Computed values

## W2MoSi6 in C2/m, (100) surface, 5.9 Å film
PBE results
work function: 4.92 eV

## NbSi4W(001) surface in No. 141, 16.0-Å-thick slab
r2SCAN results
work function: 4.34 eV

## elemental chromium (Cr) in No. 229, (001) surface, 7.0-Å-thick slab
r2SCAN results
remark: doubtful
work function: 3.70 eV
expt.: Cr (Im-3m): work function 4.4 eV (Richardson-Dushman fit, thermionic emission)

## ThCr2Si2-type As2LaPd2(100) surface, 8.7-Å-thick slab
r2SCAN results
work function: 3.95 eV

## Mg2O3Zn, (10-10) thin film, approx. thickness: 10 Å, orientation: {211} (parent cubic basis), substitution: Cu for outermost Mg
PBE+D3 results
work function: 5.92 eV

## CCl4OSc4 in No. 10, ultrathin sheet, 2-layer stack
PBE+D3(BJ) results
work function: 4.35 eV

## C2CrTi(11-20) surface in No. 166, 8.8-Å-thick slab
r2SCAN+rVV10 results
work function: 4.49 eV

## niobium monophosphide (NbP) in No. 109, (110) surface, 5.8-Å-thick slab
PBE results
work function: 3.55 eV